Computed values

transition-state theory on HSE06-D3(BJ)//r2SCAN+rVV10 predicts that the reaction O-H* + AsH3 → O-AsH2* + H2 on dried a-SiO₂ substrate with strained Si exposed at the surface and free OH at 1.4 groups/nm² (1.45 nm² slab cell, gas phase at 10 Pa) (remark: r2SCAN+rVV10 missed its lab check on sticking probabilities; one patch of a glass that a learned potential made; the slab has a lower form; with estimated vibrations) has a log₁₀ of the net reaction rate per surface site (s⁻¹) at 150 °C, side reactions ignored of -24.9, a log₁₀ of the net reaction rate per surface site (s⁻¹) at 250 °C, side reactions ignored of -19.9, a log₁₀ of the net reaction rate per surface site (s⁻¹) at 350 °C, side reactions ignored of -16.4 and a log₁₀ of the net reaction rate per surface site (s⁻¹) at 450 °C, side reactions ignored of -13.9.